Simulation summary

At the PET-OMat-S (machine-learned potential) level, BeCdPb$_2$Se$_4$ (space group P3m1) shows a formation energy of -0.43 eV/atom.
According to DFT-HSE06, ordered Mg$_{0.25}$Cd$_{0.75}$S$_{0.5}$Se$_{0.5}$ (space group R3m) has a formation energy of -0.92 eV/atom.
According to DFT (LDA), ordered TlGaSe$_{1.75}$Te$_{0.25}$ (space group P3m1) (remark: doubtful: it includes the strain energy of another functional's geometry) has a formation energy of -0.29 eV/atom.
According to r2SCAN+D3(BJ), In4Bi (space group P-3m1) (remark: doubtful: it includes the strain energy of another functional's geometry) has a formation energy of 0.05 eV/atom.
In experiments on CaO6I2 (P21/c), the formation enthalpy is -239.6 kcal/mol (298 K). At the DFT-r2SCAN level, CaO6I2 (space group C2/c) (remark: doubtful) shows a formation energy of -1.14 eV/atom.
At the PET-OMat-S (machine-learned potential) level, ordered Ga$_{0.5}$Al$_{0.5}$As$_{0.5}$Sb$_{0.5}$ (space group Pmc2$_1$) shows a formation energy of -0.25 eV/atom.
At the MS0 level, CrTiZrC (space group P$\bar{6}$m2) (remark: doubtful: it includes the strain energy of another functional's geometry) shows a formation energy of 0.00 eV/atom.
According to PET-OMAD-S (machine-learned potential), GaW$_2$C (space group P6$_3$/mmc) has a formation energy of 0.03 eV/atom.
At the r2SCAN+D3(BJ) level, PtSnHfTe$_6$ (space group P3m1) shows a formation energy of -0.52 eV/atom.
At the PET-OMAD-S (machine-learned potential) level, Al$_7$N$_3$As$_3$Sb (space group Imm2) shows a formation energy of -0.51 eV/atom.
At the SCAN+rVV10 level, AgRu$_2$Nb (space group P4/mmm) shows a formation energy of 0.09 eV/atom.
At the SevenNet-0 (machine-learned potential) level, Al$_5$CoCu$_4$ (space group P4/mmm) (remark: doubtful: it relaxed to a cell whose proportions differ from the given one's by over 8%) shows a formation energy of -0.30 eV/atom.
According to N12, SnHgAg$_2$STe$_3$ (space group Cc) has a formation energy of -0.12 eV/atom.
At the DFT-r2SCAN level, Ni$_3$FeMn$_2$ (space group P4/mmm) (remark: doubtful: it includes the strain energy of another functional's geometry) shows a formation energy of 0.02 eV/atom.
At the DFT-PBEsol level, Np2Pt2In (space group P4/mbm) (remark: not the ground state) shows a formation energy of -0.27 eV/atom.
At the MACE-MPA-0 (machine-learned potential) level, CdBa$_2$Te$_3$ (space group Pnma) shows a formation energy of -1.36 eV/atom.
According to r2SCAN+D3(BJ), ordered In$_{0.6}$Al$_{0.4}$As (space group R$\bar{3}$m) (remark: doubtful: it includes the strain energy of another functional's geometry) has a formation energy of -0.19 eV/atom.
According to DFT (LDA), Sn$_3$TiSSe$_7$ (space group P3m1) has a formation energy of -0.53 eV/atom.
According to DFT-r2SCAN, Mo$_3$V (space group Fm$\bar{3}$m) has a formation energy of -0.10 eV/atom.
At the RPA@r2SCAN level, AgScSe2 (space group P3m1) (remark: doubtful: it includes the strain energy of another functional's geometry) shows a formation energy of -1.23 eV/atom.
At the DFT-r2SCAN level, Sn$_2$TaSc$_3$ (space group P$\bar{3}$m1) shows a formation energy of -0.44 eV/atom.
According to DFT-HSE06, CrTl$_2$FCl$_3$ (space group Immm) has a formation energy of -1.53 eV/atom.
According to RPA@r2SCAN, MoNb (space group Cmmm) has a formation energy of -0.08 eV/atom.
According to DFT-r2SCAN, NbZr$_2$ScC$_4$ (space group P$\bar{1}$) has a formation energy of -0.92 eV/atom.
According to r2SCAN+D3(BJ), scandium(III) telluride (space group Fmm2) has a formation energy of -1.41 eV/atom.
According to DFT-r2SCAN, Pt$_2$CrW (space group Cmmm) (remark: not the ground state) has a formation energy of -0.19 eV/atom.
At the DFT-r2SCAN level, GaNi$_2$Fe (space group P4/mmm) (remark: doubtful) shows a formation energy of -0.21 eV/atom.
At the PET-OMat-S (machine-learned potential) level, Cs3Cl2Br (space group P-6m2) shows a formation energy of -2.02 eV/atom.
At the DFT-r2SCAN level, Cd$_3$Pb$_3$S$_2$Se$_4$ (space group P$\bar{3}$m1) shows a formation energy of -0.66 eV/atom.
According to MACE-MPA-0 (machine-learned potential), SnIr (space group Pm$\bar{3}$m) has a formation energy of 0.12 eV/atom.
According to DFT-r2SCAN, Sc5Co4Pb (space group P4/mmm) (remark: doubtful) has a formation energy of -0.35 eV/atom.
At the DFT-r2SCAN level, Al$_2$NAs (space group R$\bar{3}$m) shows a formation energy of -0.22 eV/atom.